Computed values

[PBE+rVV10L] trigonal WSeTe in No. 156, at p = 2 GPa: electronic density of states at the Fermi level N(EF) = 0.297 states/eV per atom, avg. Fermi velocity vF = 3.215 10⁵ m/s
[WC] tetragonal BiVO4 in No. 115: electronic density of states at the Fermi level N(EF) = 0.284 states/eV per atom
[r²SCAN] TiSiTe2 in Pmm2: electronic density of states at the Fermi level N(EF) = 0.392 states/eV per atom
[r²SCAN] WTiCN in P-3m1, -1.5% biaxial strain in the (0001) plane: electronic density of states at the Fermi level N(EF) = 0.674 states/eV per atom
[GGA-PBE] rhombohedral Si2CGe in No. 160: electronic density of states at the Fermi level N(EF) = 0.229 states/eV per atom, avg. Fermi velocity vF = 8.199 10⁵ m/s
[GGA-PBEsol] hexagonal SrAg5 in No. 191 (remark: doubtful): electronic density of states at the Fermi level N(EF) = 0.407 states/eV per atom
[WC] ZrCo2 in Fd-3m: electronic density of states at the Fermi level N(EF) = 1.269 states/eV per atom
[GGA-PBE] tetragonal Ba2TiNbO6 in No. 123, under uniaxial strain of +2% in the [100] direction, other dimensions fixed: electronic density of states at the Fermi level N(EF) = 0.224 states/eV per atom, energy relative to the unstrained structure = 4.448 meV atom⁻¹, axial stress under uniaxial loading (tensile positive) = 5.376 GPa
[GGA-PBEsol] SrNbO3 in Pm-3m, on the lattice of SrTiO3: electronic density of states at the Fermi level N(EF) = 0.211 states/eV per atom
[GGA-PBE] Mn2Fe3 in C2/m: electronic density of states at the Fermi level N(EF) = 1.436 states/eV per atom, spin polarisation in the vicinity of the Fermi level = 62.31 %, maximum atom-resolved spin moment = 2.097 μ_B
[GGA-PBE] tetragonal Cs2CrCl4 in No. 139, under biaxial strain of -1% in the (001) plane: electronic density of states at the Fermi level N(EF) = 0.136 states/eV per atom, spin polarisation in the vicinity of the Fermi level = 100 %, maximum atom-resolved spin moment = 4.120 μ_B, energy relative to the unstrained structure = 0.964 meV atom⁻¹, mean in-plane normal stress in the tension-positive convention = -0.421 GPa
[GGA-PBE] Pb2HfNbO6 in P4/mmm, -0.5% uniaxial strain along [001] (remark: doubtful): electronic density of states at the Fermi level N(EF) = 0.404 states/eV per atom